First-principles data

LaZn3Ge (space group Cmcm)
functional: r²SCAN
states at the Fermi level: 0.30 per eV per atom

C$_{6}$H$_{3}$Cl$_{3}$O (space group P2$_{1}$/c, no. 14)
functional: r2SCAN+rVV10
calculated least direct gap: 3.91 eV

CaNi4Ge2 (space group P42/mnm)
functional: r²SCAN
unscreened plasma energy of free electrons: 3.53 eV
least unscreened plasma energy over polarisations: 2.72 eV
lowest plasmon: 16.67 eV
plasmonic quality −ε1/ε2 at 633 nm: 0.44
sunlight absorbed by an opaque piece: 38 %
daylight through a 10 nm film: 29 %

MoRh6Zn5 (space group Cmmm)
functional: r²SCAN
volume: 14 Å³/atom

C9H14AgN3O5 (space group P-1)
functional: HSE
calculated band gap: 2.3 eV

aluminium tetraoxycarbide (Al$_{4}$CO$_{4}$) (space group Cmc2$_{1}$, no. 36)
functional: r2SCAN shifted to the HSE06 gap
refractive index at 589 nm (along a): 1.78
refractive index at 589 nm (along b): 1.76
refractive index at 589 nm (along c): 1.78
measured: Al4CO4 (orthorhombic): refractive index 1.985 (at 589 nm, least principal value)

Pt3 Sc4 (space group R$\bar{3}$m, no. 166)
functional: r²SCAN
elastic constant (C11): 186 GPa
elastic constant (C12): 96.7 GPa
elastic constant (C13): 89.1 GPa
elastic constant (C33): 177 GPa
elastic constant (C44): 59.2 GPa
elastic constant (C14): 7.1 GPa

Ba2 Ce1 Na1 S4 (space group P2/m, no. 10)
functional: r2SCAN+rVV10
formation energy: -2.2 eV/atom

Fe2 Ge1 (space group P$\bar{6}$2m, no. 189)
functional: r²SCAN
absorption of a small sphere in water (400 to 700 nm): 18 μm²/μm³
absorption of a small sphere in water (700 to 1350 nm): 3.6 μm²/μm³

Cr1 Eu1 O6 Te1 (space group P$\bar{3}$1c, no. 163)
functional: r²SCAN
field gradient Vzz (O): 9.35 ×10²¹ V/m²
field gradient's asymmetry (O): 0.65
quadrupole coupling size (O): 5.79 MHz
highest NQR line (O): 1.62 MHz

Ga1 Yb2 (space group Pnma, no. 62)
functional: r²SCAN
plasma frequency: 1.56 eV
rms Fermi velocity: 1.23 ×10⁵ m/s
resistivity times mean free path: 28.1 ×10⁻¹⁶ Ω m²
lowest plasma frequency: 1.30 eV
highest plasma frequency: 1.87 eV
resistivity times mean free path along best axis: 20.6 ×10⁻¹⁶ Ω m²

DyNiSi2 (space group Cmcm)
functional: r²SCAN
permittivity at 633 nm (ε1): 4.6
permittivity at 633 nm (ε2): 18

C$_{18}$H$_{30}$O$_{2}$ (space group P$\bar{1}$, no. 2)
functional: r2SCAN+rVV10 shifted to the HSE06 gap
onset of direct absorption at 1 per μm: 4.52 eV
calculated onset above band gap: 0.13 eV
onset of direct absorption at 10 per μm: 4.57 eV
direct absorption at 589 nm: 0.00 per μm
efficiency of an ideal solar cell 0.5 μm thick by direct absorption: 0.0 %

Al1 Ba1 In1 (space group C2/m, no. 12)
functional: r²SCAN
plasma frequency: 2.02 eV
rms Fermi velocity: 5.90 ×10⁵ m/s
resistivity times mean free path: 76.4 ×10⁻¹⁶ Ω m²
lowest plasma frequency: 1.56 eV
highest plasma frequency: 2.51 eV
resistivity times mean free path along best axis: 52.7 ×10⁻¹⁶ Ω m²

Bi1 In5 Mg6 (space group Cmmm, no. 65)
functional: r²SCAN
calculated band gap with spin-orbit coupling: 0.00 eV

Cl1 Cs1 N1 O4 Tc1 (space group P2$_{1}$2$_{1}$2$_{1}$, no. 19)
functional: r²SCAN
energy above hull: 592 meV/atom
cohesive energy: 3.87 eV/atom
density: 3.62 g/cm³